Calculated properties

According to HSE06+D3(BJ), Nb2CSe2 in R-3m, No. 166 (started as R-3m) has a bulk modulus of 90 GPa.

At the DFT (r2SCAN) level, CsCN5O2 in Cc (remark: doubtful) shows a hole mass (harmonic mean over directions) of 8.276 m_e.

At the PET-OMat-S+D3(BJ) (machine-learned potential) level, AlBiO3 in C2/m (+2% biaxial strain in the (001) plane) shows an energy relative to the unstrained cell of 5.023 meV/atom and a mean in-plane stress, positive in tension of 3.281 GPa.

At the GFN1-xTB (tight binding) level, Ga3BP4 in I-42m, No. 121 (at 3 GPa) shows a volume of 19.0 Å³ per atom.

According to r2SCAN+D3(BJ), C4H10N2O4 in Pccn, No. 56 (+1% biaxial strain in the (010) plane) has an energy relative to the unstrained cell of 0.146 meV/atom and a mean in-plane stress, positive in tension of 0.287 GPa.

According to DFT (r2SCAN), Ba4PbSeI2 in P2/m, No. 10 has a reflectance at 589 nm of 24.13 %, a refractive index at 589 nm of 2.519, an extinction coefficient at 589 nm of 0.948, a refractive index at 193 nm of 1.681 and an extinction coefficient at 193 nm of 1.354.

At the HSE12s+SOC level, ScAsSb in P4/nmm shows a volume of 22.7 Å³ per atom.

At the DFT (r2SCAN) level, CsK2RhO2 in I4/mmm, No. 139 (+2% biaxial strain in the (001) plane) shows a volume of 24.2 Å³ per atom.